DFT results

[r2SCAN+rVV10 with HSE06 band edges] CuPSe5Ti (P-1), Ti-on-Cu antisite defect, 2i site at (0.04, 0.35, 0.37), under the growth conditions most favorable for the defect (remark: further charges may be stable): defect formation energy at the valence band maximum (q = +3) = 1.88 eV, defect formation energy at the valence band maximum (q = +2) = 1.59 eV, defect formation energy at the valence band maximum (q = +1) = 1.60 eV
[r2SCAN+rVV10 with HSE06 band edges] stibnite S3Sb2, Sb-site Te, Wyckoff 4c, x = 0.03, y = 0.25, z = 0.17, in the chemical potential limit that most favors the defect: defect formation energy at the valence band maximum (q = +1) = -0.51 eV, defect formation energy at the valence band maximum (q = 0) = 0.67 eV, defect formation energy at the valence band maximum (q = -1) = 1.56 eV